1. tetragonal Au$_3$InZr$_4$ (space group P4/mmm, No. 123), neutral gold vacancy defect (site 2 of 3), 32-atom supercell, referenced to the pure elements: DFT-PBEsol formation energy 2.8 eV
2. hexagonal CoNb (space group P6$_3$/mmc, No. 194), neutral niobium vacancy defect (6-fold site), in the niobium-rich limit, using a cell of 36 atoms: DFT-HSE06 (remark: doubtful: it includes the strain energy of another functional's geometry) formation energy 3.2 eV
3. Sc2BiTe (space group R3m), neutral Te vacancy, 28-atom cell, from the pure elements: DFT-r2SCAN formation energy 4.0 eV
4. hexagonal In$_3$Ir$_2$Mg$_3$Rh (space group P$\bar{6}$2m, No. 189), neutral boron interstitial defect, 27-atom supercell, referenced to the pure elements: r2SCAN+SOC (remark: doubtful: it includes the strain energy of another functional's geometry) formation energy -0.9 eV
5. tetragonal Mg$_2$ScY$_3$ (space group P4/mmm, No. 123), neutral yttrium-on-scandium antisite defect, 54-atom supercell, referenced to the pure elements: r2SCAN+rVV10 formation energy 0.1 eV
6. In6GaPAs6 (space group R3m), neutral O interstitial, 42-atom cell, from the pure elements: DFT-PBEsol formation energy -0.8 eV
7. hexagonal AlPd$_2$Sr (space group P6$_3$/mmc, No. 194), neutral aluminum vacancy defect, 32-atom supercell, referenced to the pure elements: PET-OMAD-S (machine-learned potential) formation energy 2.5 eV
8. Zr3InN2 (space group P63/mmc), neutral Zr-on-In antisite, 36-atom cell, from the pure elements: DFT-PBEsol formation energy 0.8 eV
9. hexagonal Ga$_3$PdSc$_2$ (space group P6$_3$/mmc, No. 194), neutral scandium vacancy defect, 36-atom supercell, referenced to the pure elements: DFT-HSE06 (remark: doubtful: it includes the strain energy of another functional's geometry) formation energy 1.7 eV
10. Cd4SSeTe2 (space group P-4m2), neutral Se vacancy, 32-atom cell, from the pure elements: DFT-PBEsol formation energy 2.6 eV
11. hexagonal Ge$_2$Rh$_3$Zr (space group P6$_3$/mmc, No. 194), neutral oxygen interstitial defect, 36-atom supercell, referenced to the pure elements: SevenNet-l3i5 (machine-learned potential) formation energy -0.3 eV
12. orthorhombic Co$_3$Fe$_3$Ga$_2$ (space group Pmmm, No. 47), neutral cobalt-on-gallium antisite defect, 32-atom supercell, referenced to the pure elements: PET-OMat-S (machine-learned potential) formation energy 0.7 eV
13. tetragonal Ga$_4$La$_2$PtZn$_3$ (space group P$\bar{4}$m2, No. 115), neutral interstitial zinc, 30-atom supercell, referenced to the pure elements: PET-MAD-S 1.6 (machine-learned potential) formation energy 1.5 eV
14. hexagonal Sb$_3$Zr$_5$ (space group P6$_3$/mcm, No. 193), neutral interstitial antimony, in the antimony-rich limit, using a cell of 48 atoms: r2SCAN+rVV10 (remark: doubtful: it includes the strain energy of another functional's geometry) formation energy -1.8 eV
15. hexagonal Al$_3$PtSi$_2$Y$_3$ (space group P$\bar{6}$2m, No. 189), neutral interstitial yttrium, 27-atom supercell, referenced to the pure elements: DFT-r2SCAN formation energy 6.1 eV
16. TiNi3Si4 (space group Pm), neutral Ni-on-Ti antisite, 32-atom cell, from the pure elements: PET-OMat-S (machine-learned potential) formation energy -0.3 eV
17. In3GaP4 (space group R3m), neutral P vacancy (site 3 of 8), 48-atom cell, from the pure elements: DFT-r2SCAN (remark: doubtful: it includes the strain energy of another functional's geometry) formation energy 2.7 eV
18. cubic Co$_4$IrNb (space group F$\bar{4}$3m, No. 216), neutral iridium-on-cobalt antisite defect, 24-atom supercell, referenced to the pure elements: DFT-PBEsol formation energy 0.4 eV
19. orthorhombic La$_2$Pt$_5$Zn$_5$ (space group Pmmm, No. 47), neutral lanthanum vacancy defect (next to 10 Pt and 8 Zn), 24-atom supercell, referenced to the pure elements: AM05 (remark: doubtful: it includes the strain energy of another functional's geometry) formation energy 5.5 eV
20. tetragonal La$_2$MgPt$_3$Zn$_4$ (space group P$\bar{4}$m2, No. 115), neutral lanthanum-on-zinc antisite defect (site 2 of 3), 30-atom supercell, referenced to the pure elements: DFT-PBEsol formation energy 0.6 eV
21. tetragonal AsMnNi$_{14}$ (space group P4/mmm, No. 123), neutral manganese-on-nickel antisite defect (site 2 of 5), 32-atom supercell, referenced to the pure elements: SOGGA11 (remark: doubtful: it includes the strain energy of another functional's geometry) formation energy -0.1 eV
22. tetragonal CaGaIn$_6$ (space group P4/mmm, No. 123), neutral calcium-on-gallium antisite defect, 32-atom supercell, referenced to the pure elements: PET-OMat-S (machine-learned potential) formation energy -1.2 eV
23. monoclinic PdSnTe$_4$ (space group P2/m, No. 10), neutral tellurium vacancy defect (6-fold site), 24-atom supercell, referenced to the pure elements: PET-OMAD-S (machine-learned potential) formation energy 0.9 eV
24. monoclinic S$_5$Se$_3$TaW$_3$ (space group Pm, No. 6), neutral tungsten vacancy defect (next to 2 S and 4 Se), 24-atom supercell, referenced to the pure elements: rVV10 formation energy 3.4 eV